Simulation summary

MgZn<sub>7</sub>Pd<sub>2</sub>O<sub>10</sub> (P-4m2) was studied in r2SCAN, where its formation energy per atom equals -1.5 eV atom⁻¹.
Within r2SCAN, the (1 0 0) facet of PbGd<sub>2</sub>S<sub>4</sub> (I-42d) is found to have an E<sub>surf</sub> of 0.5 J/m².
Within rev-vdW-DF2, Cs3AuBr (Ama2) is found to have a formation energy per atom of -0.8 eV atom⁻¹.
The (130) surface of Ca2BAsN4 (I-4) was studied in r2SCAN, where its E<sub>surf</sub> equals 0.9 J/m².
MgAl<sub>2</sub>Te<sub>4</sub> (Pmm2) was studied in r2SCAN+rVV10, where its net magnetic moment μ equals 0.0 Bohr magnetons per atom.
Within Boltzmann equation in r2SCAN, bixbyite gadolinium sesquioxide is found to have a r2SCAN BTE mode-averaged phonon linewidth normalized by frequency at 300 K of 1.50 %.
FeRuP8 (P-1) was studied in r2SCAN, where its formation energy per atom equals -0.2 eV atom⁻¹.
The (100) surface of PtWO4 (Cmmm) was studied in r2SCAN+U, where its E<sub>vac</sub> − E<sub>F</sub> equals 6.3 eV.